We ran DFT (r2SCAN) on MgAu2Zn [Fm-3m] and found that its unscreened plasma energy of free electrons is 8.82 eV, its plasmonic quality −ε1/ε2 at 633 nm is 0.69, its sunlight absorbed by an opaque piece is 17 %, its daylight through a 10 nm film is 17 % and its mean interband ε2 from 800 to 2500 nm is 26. When orthorhombic Pd<sub>3</sub>Ge<sub>2</sub> [Cmcm] is calculated with DFT (r2SCAN), the unscreened plasma energy of free electrons is 5.39 eV, the least unscreened plasma energy over polarisations is 4.45 eV, the lowest plasmon is 17.53 eV, the plasmonic quality −ε1/ε2 at 633 nm is 0.22, the sunlight absorbed by an opaque piece is 37 % and the daylight through a 10 nm film is 26 %. We ran DFT (r2SCAN) on orthorhombic MgFe<sub>2</sub>B<sub>4</sub> [Immm] and found that its unscreened plasma energy of free electrons is 2.57 eV, its least unscreened plasma energy over polarisations is 1.22 eV, its lowest plasmon is 22.89 eV, its sunlight absorbed by an opaque piece is 45 %, its daylight through a 10 nm film is 25 % and its width of hyperbolic range is 0.00 eV. We ran DFT (r2SCAN) on tetragonal TiMoN [P4/nmm] and found that its unscreened plasma energy of free electrons is 4.91 eV, its least unscreened plasma energy over polarisations is 4.80 eV, its lowest plasmon is 12.58 eV, its sunlight absorbed by an opaque piece is 41 %, its daylight through a 10 nm film is 17 % and its width of hyperbolic range is 0.00 eV. When NbPdAs2 [Pnma] is calculated with DFT (r2SCAN), the unscreened plasma energy of free electrons is 3.01 eV, the least unscreened plasma energy over polarisations is 2.43 eV, the lowest plasmon is 19.66 eV, the sunlight absorbed by an opaque piece is 46 %, the daylight through a 10 nm film is 24 % and the width of hyperbolic range is 0.00 eV. We ran DFT (r2SCAN) on monoclinic Nb<sub>4</sub>Ru [C2/m] and found that its unscreened plasma energy of free electrons is 5.93 eV, its least unscreened plasma energy over polarisations is 5.37 eV, its lowest plasmon is 10.77 eV, its plasmonic quality −ε1/ε2 at 633 nm is 0.35, its sunlight absorbed by an opaque piece is 30 % and its daylight through a 10 nm film is 16 %. We ran DFT (r2SCAN) on hexagonal YCo<sub>3</sub>Cu<sub>2</sub> [P6/mmm] and found that its unscreened plasma energy of free electrons is 3.33 eV, its lowest plasmon is 10.37 eV, its plasmonic quality −ε1/ε2 at 633 nm is 0.08, its sunlight absorbed by an opaque piece is 40 %, its daylight through a 10 nm film is 21 % and its width of hyperbolic range is 0.00 eV. We ran r2SCAN+U+rVV10 on rhombohedral MnTeF<sub>2</sub> [R-3m] and found that its unscreened plasma energy of free electrons is 5.93 eV, its least unscreened plasma energy over polarisations is 0.06 eV, its lowest plasmon is 4.86 eV, its interband onset is 2.04 eV, its width of clear window above plasmon is 0.54 eV and its plasmonic quality −ε1/ε2 at 633 nm is 4.1. We ran DFT (r2SCAN) on cubic Sm<sub>3</sub>Ga [Pm-3m] and found that its unscreened plasma energy of free electrons is 3.99 eV, its lowest plasmon is 12.83 eV, its plasmonic quality −ε1/ε2 at 633 nm is 0.34, its sunlight absorbed by an opaque piece is 39 %, its daylight through a 10 nm film is 20 % and its mean interband ε2 from 800 to 2500 nm is 31. When trigonal La<sub>2</sub>PdPt<sub>3</sub>In<sub>2</sub> [P3m1] is calculated with DFT (r2SCAN), the unscreened plasma energy of free electrons is 4.41 eV, the least unscreened plasma energy over polarisations is 3.24 eV, the lowest plasmon is 11.88 eV, the plasmonic quality −ε1/ε2 at 633 nm is 0.36, the sunlight absorbed by an opaque piece is 40 % and the daylight through a 10 nm film is 40 %. We ran DFT (r2SCAN) on Ca2Rh3CuAs4 [P-4m2] and found that its unscreened plasma energy of free electrons is 4.32 eV, its least unscreened plasma energy over polarisations is 2.94 eV, its lowest plasmon is 17.32 eV, its plasmonic quality −ε1/ε2 at 633 nm is 0.62, its sunlight absorbed by an opaque piece is 41 % and its daylight through a 10 nm film is 46 %. When tetragonal YPdAgSi<sub>2</sub> [I-4m2] is calculated with DFT (r2SCAN), the unscreened plasma energy of free electrons is 5.36 eV, the least unscreened plasma energy over polarisations is 4.84 eV, the lowest plasmon is 15.24 eV, the plasmonic quality −ε1/ε2 at 633 nm is 0.13, the sunlight absorbed by an opaque piece is 45 % and the daylight through a 10 nm film is 37 %.